First-principles data

* Ca2FeMo3O12 (C2/c, no. 15): harmonic phonons (r2SCAN+U, with PBEsol+U's Born charges) zero-point energy by r2SCAN+U 69.1 meV per atom, top of the phonon spectrum by r2SCAN+U 910 cm⁻¹, root-mean-square displacement of Fe along one axis at 0 K by r2SCAN+U 0.0559 Å, mean force constant of Fe by r2SCAN+U 53 N/m, root-mean-square displacement of Fe along one axis at 298 K by r2SCAN+U 0.127 Å, mean frequency of Fe's vibrations by r2SCAN+U 110 cm⁻¹